| Compound | Symmetry | Case | Method | Density of states within about 0.4 eV of the Fermi level [states/eV per atom] |
|---|---|---|---|---|
| ZrCd intermetallic | P4/nmm, no. 129 | neutral Cd vacancy (V_{Cd}), supercell of 36 atoms | MS-B86bl | 0.731 |